Relaxed structures from a DFT study of Sc on Au's site at the 1/2⟨110⟩ edge dislocation in Au (Fm-3m)

They can include metastable forms and reference structures, such as a clean host or a free molecule. Learned potentials proposed many of the starting structures, and made any amorphous part.

The defect in the perfect supercell (Au287Sc), relaxed in PBEsol with the first 48 atoms held:
288
Lattice="23.0967 0 0 11.5484 21.2157 0 0 0 10.0012" pbc="T T T"
Au 5.774 7.072 0
Au 8.661 7.072 0
Au 11.548 7.072 0
Au 14.436 7.072 0
Au 10.105 2.357 0.833
Au 18.766 9.429 0.833
Au 21.653 9.429 0.833
Au 24.54 9.429 0.833
Au 21.653 16.501 0.833
Au 8.661 4.715 1.667
Au 11.548 4.715 1.667
Au 20.21 11.787 1.667
Au 23.097 11.787 1.667
Au 10.105 0 2.5
Au 7.218 7.072 2.5
Au 10.105 7.072 2.5
Au 12.992 7.072 2.5
Au 21.653 14.144 2.5
Au 17.323 9.429 3.334
Au 20.21 9.429 3.334
Au 23.097 9.429 3.334
Au 25.984 9.429 3.334
Au 10.105 4.715 4.167
Au 21.653 11.787 4.167
Au 5.774 7.072 5.001
Au 8.661 7.072 5.001
Au 11.548 7.072 5.001
Au 14.436 7.072 5.001
Au 10.105 2.357 5.834
Au 18.766 9.429 5.834
Au 21.653 9.429 5.834
Au 24.54 9.429 5.834
Au 21.653 16.501 5.834
Au 8.661 4.715 6.668
Au 11.548 4.715 6.668
Au 20.21 11.787 6.668
Au 23.097 11.787 6.668
Au 10.105 0 7.501
Au 7.218 7.072 7.501
Au 10.105 7.072 7.501
Au 12.992 7.072 7.501
Au 21.653 14.144 7.501
Au 17.323 9.429 8.334
Au 20.21 9.429 8.334
Au 23.097 9.429 8.334
Au 25.984 9.429 8.334
Au 10.105 4.715 9.168
Au 21.653 11.787 9.168
Au 2.888 0 0.004
Au 5.776 0 -0.001
Au 8.662 0.001 0
Au 11.549 0.001 0.001
Au 14.435 0 0.001
Au 17.323 -0.001 0.004
Au 25.983 7.072 -0.001
Au 8.664 14.145 0.003
Au 11.547 14.147 0.001
Au 17.323 14.144 0
Au 20.21 14.144 0
Au 23.097 14.143 0
Au 25.984 14.144 0
Au 11.544 21.209 0.002
Au 31.765 21.205 0.002
Au 1.451 2.369 0.839
Au 4.332 2.358 0.834
Au 7.218 2.357 0.834
Au 12.992 2.357 0.835
Au 15.878 2.357 0.835
Au 18.759 2.368 0.838
Au 21.653 2.358 0.831
Au 7.218 9.431 0.834
Au 10.105 9.429 0.835
Au 12.992 9.43 0.834
Au 15.88 9.428 0.833
Au 27.427 9.429 0.833
Au 10.101 16.51 0.827
Au 12.996 16.498 0.836
Au 15.879 16.501 0.831
Au 18.767 16.501 0.833
Au 24.539 16.501 0.834
Au 27.428 16.502 0.833
Au 30.309 16.497 0.835
Au 2.893 4.723 1.67
Au 5.775 4.714 1.668
Au 14.434 4.714 1.668
Au 17.316 4.723 1.671
Au 20.209 4.715 1.666
Au 23.097 4.715 1.666
Au 8.662 11.788 1.669
Au 11.548 11.788 1.669
Au 14.436 11.787 1.666
Au 17.323 11.787 1.666
Au 25.984 11.787 1.667
Au 28.871 11.787 1.667
Au 11.541 18.859 1.658
Au 14.44 18.859 1.656
Au 17.325 18.858 1.67
Au 20.21 18.859 1.668
Au 23.096 18.858 1.667
Au 25.982 18.858 1.671
Au 28.867 18.86 1.658
Au 31.766 18.857 1.656
Au 1.445 -0.002 2.502
Au 4.333 0.001 2.501
Au 7.218 0.001 2.501
Au 12.992 0.001 2.501
Au 15.878 0.001 2.502
Au 21.654 0.004 2.509
Au 4.333 7.076 2.502
Au 15.876 7.076 2.503
Au 18.766 7.073 2.5
Au 21.653 7.076 2.497
Au 24.54 7.073 2.5
Au 10.105 14.135 2.513
Au 12.989 14.145 2.502
Au 15.877 14.145 2.499
Au 18.766 14.144 2.499
Au 24.541 14.144 2.5
Au 27.43 14.146 2.499
Au 30.317 14.145 2.502
Au 30.316 21.212 2.501
Au 2.888 2.357 3.335
Au 5.775 2.358 3.335
Au 8.662 2.358 3.334
Au 11.548 2.358 3.334
Au 14.435 2.357 3.336
Au 17.323 2.356 3.335
Au 20.208 2.358 3.332
Au 23.097 2.356 3.332
Au 5.775 9.431 3.334
Au 8.661 9.428 3.334
Au 11.549 9.428 3.334
Au 14.435 9.431 3.334
Au 11.547 16.506 3.333
Au 14.435 16.503 3.334
Au 17.322 16.5 3.331
Au 20.21 16.501 3.334
Au 23.096 16.5 3.334
Au 25.984 16.501 3.333
Au 28.872 16.504 3.336
Au 31.759 16.505 3.334
Au 4.332 4.714 4.169
Au 7.218 4.715 4.168
Au 12.992 4.715 4.168
Au 15.879 4.713 4.169
Au 18.765 4.715 4.167
Au 21.652 4.723 4.161
Au 24.539 4.714 4.166
Au 7.219 11.787 4.168
Au 10.106 11.777 4.174
Au 12.993 11.786 4.168
Au 15.88 11.788 4.165
Au 18.766 11.786 4.166
Au 24.54 11.786 4.167
Au 27.427 11.787 4.165
Au 13.006 18.858 4.17
Au 15.879 18.858 4.167
Au 18.767 18.858 4.167
Au 21.653 18.858 4.167
Au 24.539 18.859 4.168
Au 27.427 18.858 4.168
Au 30.302 18.859 4.17
Au 33.202 18.858 4.171
Au 5.774 0 5.002
Au 8.662 0.001 5
Au 11.548 0 5
Au 14.436 0.001 5.003
Au 17.324 -0.002 5.002
Au 17.323 7.069 5
Au 20.209 7.072 5
Au 23.097 7.072 5.001
Au 25.983 7.07 5
Au 8.662 14.145 5.004
Au 11.55 14.143 5.004
Au 14.435 14.145 5
Au 17.323 14.144 4.999
Au 20.21 14.143 5
Au 23.097 14.143 5
Au 25.984 14.143 5
Au 28.87 14.144 5
Au 11.548 21.213 5.006
Au 14.435 21.213 5.001
Au 31.759 21.212 5.006
Au 1.441 2.357 5.833
Au 4.329 2.356 5.835
Au 7.218 2.357 5.835
Au 12.992 2.358 5.835
Au 15.881 2.356 5.836
Au 18.768 2.356 5.834
Au 21.652 2.366 5.823
Au 7.219 9.428 5.835
Au 10.105 9.425 5.838
Au 12.992 9.428 5.835
Au 15.883 9.425 5.832
Au 27.425 9.425 5.833
Au 10.105 16.497 5.832
Au 12.99 16.504 5.837
Au 15.88 16.5 5.833
Au 18.765 16.5 5.833
Au 24.54 16.5 5.833
Au 27.425 16.5 5.835
Au 30.313 16.503 5.836
Au 2.887 4.714 6.667
Au 5.774 4.714 6.668
Au 14.436 4.714 6.669
Au 17.323 4.714 6.669
Au 20.21 4.713 6.666
Au 23.095 4.713 6.666
Au 8.661 11.786 6.669
Au 11.55 11.786 6.669
Au 14.442 11.777 6.664
Au 17.324 11.787 6.667
Au 25.983 11.787 6.667
Au 28.865 11.778 6.665
Au 11.542 18.86 6.683
Au 14.44 18.857 6.68
Au 17.325 18.858 6.664
Au 20.211 18.859 6.667
Au 23.096 18.858 6.667
Au 25.981 18.858 6.664
Au 28.866 18.857 6.681
Au 31.765 18.859 6.683
Au 1.449 0.004 7.503
Au 4.331 -0.001 7.502
Au 7.219 0 7.5
Au 12.991 0 7.502
Au 15.88 0 7.503
Au 18.761 0.003 7.502
Au 4.331 7.072 7.502
Au 15.878 7.072 7.502
Au 18.766 7.071 7.5
Au 21.653 7.072 7.499
Au 24.54 7.07 7.5
Au 10.105 14.143 7.506
Au 12.999 14.133 7.498
Au 15.88 14.143 7.5
Au 18.766 14.144 7.5
Au 24.54 14.144 7.5
Au 27.426 14.143 7.501
Au 30.307 14.132 7.497
Au 33.203 21.209 7.512
Au 2.887 2.357 8.337
Au 5.774 2.357 8.334
Au 8.661 2.358 8.334
Au 11.548 2.358 8.334
Au 14.435 2.357 8.334
Au 17.323 2.358 8.338
Au 20.211 2.355 8.335
Au 23.094 2.356 8.334
Au 5.775 9.43 8.335
Au 8.662 9.43 8.335
Au 11.549 9.43 8.336
Au 14.436 9.43 8.336
Au 11.541 16.514 8.339
Au 14.435 16.502 8.332
Au 17.323 16.501 8.333
Au 20.209 16.5 8.333
Au 23.096 16.5 8.334
Au 25.982 16.5 8.335
Au 28.87 16.501 8.333
Au 31.764 16.51 8.338
Au 4.331 4.715 9.168
Au 7.218 4.714 9.168
Au 12.992 4.715 9.168
Au 15.878 4.715 9.169
Au 18.766 4.713 9.168
Au 21.653 4.716 9.166
Au 24.54 4.713 9.167
Au 7.219 11.788 9.169
Au 10.105 11.785 9.17
Au 12.992 11.788 9.168
Au 15.88 11.786 9.167
Au 18.766 11.787 9.168
Au 24.54 11.787 9.168
Au 27.427 11.785 9.168
Au 12.977 18.859 9.173
Au 15.899 18.858 9.169
Au 18.776 18.859 9.166
Au 21.653 18.858 9.168
Au 24.531 18.858 9.169
Au 27.407 18.859 9.168
Au 30.326 18.858 9.167
Sc 33.201 18.858 9.172
Au 17.323 7.071 10
Au 20.209 7.071 10
Au 23.097 7.072 10
Au 14.435 14.143 9.999
Au 28.872 14.144 10
